* amorphous In-Ga-Zn oxide (In:Ga:Zn = 1:3:2), Zn atom (bonded to 4 O; 3.85 Å from the defect) at an O vacancy (charge +2; the missing O was bonded to 1 In, 1 Ga and 1 Zn; nearest metals Zn at 2.4 Å, In at 2.5 Å, Ga at 2.8 Å, Zn at 3.1 Å and Zn at 3.3 Å): r²SCAN (remark: not checked against measurements; a learned potential made the glass; without the cell's charged background, about 0.2 eV higher per unit of positive charge; with the core hole its sign may differ) initial-state Zn 1s binding energy relative to the average for zinc in the defect-free film 0.30 eV, initial-state ΔBE(Zn 1s) vs. the same atom without the defect 0.07 eV
* polar orthorhombic Hf0.5Zr0.5O2 (space group 29) with cation-site Er at 18.8% and compensating O vacancies on 4.69% of the O sublattice, cell and ions relaxed to zero stress, single Hf13Zr13Er6O61 SQS cell: HSE06 (remark: not checked against measurements; the polar phase is strongly distorted; a more distorted form of the stress-free polar phase is lower; 4f levels left out) theoretical energy gap (counting any defect levels) 5.4 eV
* the gas-phase protolysis Zn(C2H5)2 + HN(CH3)2 → Zn(N(CH3)2)(C2H5) + C2H6: r2SCAN-D4//ωB97X-D3(BJ) enthalpy of reaction at 298 K -46.9 kJ/mol
* an isolated pair of neutral Cr and Br atoms, lowest electronic state found, relative to the separate atoms: scalar-relativistic r2SCAN (remark: not checked against measurements) interaction potential at an internuclear distance of 0.25 Å 8857.2 eV, interaction potential at an internuclear distance of 0.3 Å 5798.1 eV, interaction potential at an internuclear distance of 0.35 Å 4004.6 eV, interaction potential at an internuclear distance of 0.4 Å 2721.3 eV, interaction potential at an internuclear distance of 0.45 Å 1904.6 eV, interaction potential at an internuclear distance of 0.5 Å 1378.0 eV
* CH3-terminated Si(111) (one CH3 per top-layer Si), etch step (*Si)3Si(CH3) + HF(g) → (*Si)3SiF + CH4(g) (HF replacing CH3), simulation cell of 1.15 nm²: rev-vdW-DF2//r2SCAN+rVV10 (remark: not checked against measurements) reactant adsorption energy (negative if bound) -0.13 eV, reaction energy ΔE_r (free reactants → free products) -1.35 eV, ΔE (separated reactants → adsorbed products) -1.47 eV, E_des of the gaseous product 0.11 eV
* monoclinic HfO2, substitutional nitrogen on the oxygen site adjacent to substitutional nitrogen on the oxygen site, charge +1, spin 1/2, on the O site with 3 Hf at a mean 2.08 Å and the O site with 3 Hf at a mean 2.08 Å, about C1 symmetry, nucleus: Hf with 6 O at 2.05 to 2.25 Å and 1 N at 2.19 Å, 2.19 Å from the atom with the most spin: PBEsol on HSE06 geometries (remark: the isotropic part lacks core polarization) ¹⁷⁷Hf isotropic hyperfine parameter a_iso -7.04 MHz, ¹⁷⁷Hf anisotropic hyperfine parameter b (A∥ = a + 2b) 0.79 MHz
* isolated system of one neutral nitrogen atom and one neutral chromium atom, μ < 0 if Cr is δ−, lowest-energy electronic solution found: scalar-relativistic r2SCAN dipole moment μ at an interatomic distance of 1.4 Å 2.31 D
* NH2/NH-terminated β-Si3N4(0001) (6.0 NH2 nm⁻², 6.0 NH nm⁻²), reaction N-SiH3* + NH3 → N-SiH2(NH2)* + H2 (co-reactant's ligand exchange; following N-H* + SiH3(NiPr2) → N-SiH3* + HNiPr2; the grafted Si is bonded to one NH of the surface), A = 1.50 nm² per surface cell: HSE06-D3(BJ)//r2SCAN+rVV10 (remark: not checked against measurements) adsorption energy before reaction (negative if bound) -0.26 eV, net reaction energy including product desorption, from separated reactants to separated products -0.42 eV, ΔE_rxn from the separated reactants to the adsorbed products, prior to desorption -0.50 eV, energy required to desorb the gaseous product 0.08 eV
* low-density non-crystalline InGaZnO4 (mass density 5.53 g/cm³), O atom (bonded to 2 In, 1 Ga and 1 Zn at 1.98 to 2.30 Å), defect-free, melt-quenched sample 7: HSE06 on r2SCAN geometries (remark: such values missed their lab check; a learned potential made the glass) C_Q(¹⁷O) 3.27 MHz
* TaSi2 (P6222), stoichiometric composition: RPBE + transition-state theory with r2SCAN vibrations (remark: the same calculation in r2SCAN missed its lab check on diffusion in compounds; a lower path may exist) diffusion activation energy Q of Si in the c direction at 300 °C (net atomic transport, not tracer) 2.58 eV, log₁₀ of the c-axis Si diffusivity for net mass transport (not the tracer diffusivity) in cm²/s at 100 °C -36.3, log₁₀ of the c-axis Si diffusivity for net mass transport (not the tracer diffusivity) in cm²/s at 300 °C -24.2, log₁₀ of the c-axis Si diffusivity for net mass transport (not the tracer diffusivity) in cm²/s at 400 °C -20.8
* GaSb, interstitial boron atom: r2SCAN+rVV10 with HSE06 band edges (remark: a lower state may be missing; the guest may have taken a host atom's site) max. stable charge state q 1 e
* amorphous HfO2 on amorphous InGaZnO4, O atom (bonded to 1 Ga at 1.84 Å and 2 In at 2.12 to 2.17 Å; 5.5 Å from the defect's centre; 3.4 Å into the amorphous InGaZnO4 from the interface) at an O vacancy (charge 0; 6.5 Å into the amorphous InGaZnO4 from the interface) in a stack: r2SCAN ΔSCF on HSE06 geometries (remark: atoms' shifts narrowly missed their lab check; one small model of the interface) O 1s chemical shift from the average binding energy in the bulk-like region of the amorphous InGaZnO4 in the absence of the defect -0.04 eV